Calculated properties

HSE06 hybrid DFT predicts that a neutral native Y interstitial (Y_{i}) in orthorhombic YAgSeTe in No. 35 (32-atom simulation cell, with respect to the elemental phases) (remark: doubtful: it includes the strain energy of another functional's geometry) has a formation enthalpy of 0.1 eV. r²SCAN+D3(BJ) gives C at the N position (C_{N}) in tetragonal Hf5BN4 in No. 87 (1 out of 12) an electronic density of states near the Fermi level (within about 0.4 eV) of 0.219 states/eV per atom.